Calculated properties

Compound, System, Theory, Remark, Result
an extra Ir atom in amorphous Si4O5N2, "charge +3, Fermi level at mid-gap, mean over cells' lowest sites", PBEsol on r2SCAN geometries, not checked against measurements; a learned potential made the glass, dissolution energy relative to bulk Ir 8.89 eV; solution energy relative to a free Ir atom 0.52 eV
reaction Hf(CH3)2Cp2* → Hf(CH2)(CH3)Cp2* + H* on Si-terminated HfSi(210) (axes b < c < a), -, optB88-vdW//rev-vdW-DF2, the same calculation in rev-vdW-DF2 missed its lab check, activation energy from the adsorbed reactant 1.01 eV; transition-state energy relative to the gas-phase reactant -0.36 eV
N_O defect near the interface between amorphous HfO2 and the amorphous InGaZn4O7 beneath it, "mixed Hf/Zn coordination (2 Hf, 1 Zn), 0.2 Å inside a-InGaZn4O7 from interface 2", TASK, one site in one model; the glass itself may hold the carrier; includes a wider rearrangement of the stack; not converged with the cell's size; the same calculation in HSE06 missed its lab check, "E_t − E_v (+5/+4), a-InGaZn4O7 0.17 eV; E_t − E_v (+3/+1), a-InGaZn4O7 1.44 eV"
non-crystalline In-Zn oxide of metal composition In:Zn = 2:1, "O atom (neighbours Zn at 2.02 Å (which has 4 O), In at 2.10 Å (5 O), In at 2.25 Å (6 O), In at 2.28 Å (6 O); 2.65 Å from the defect) at an O vacancy holding one H (charge +1; as H on metal; the missing O was bonded to 3 In and 1 Zn; nearest metals In at 2.0 Å, Zn at 2.2 Å, In at 2.2 Å, In at 2.7 Å and Zn at 3.3 Å)", r2SCAN ΔSCF, "not checked against measurements; a learned potential made the glass; without the cell's charged background, about 0.2 eV higher per unit of positive charge", O 1s binding energy relative to the average for oxygen in the defect-free film 0.39 eV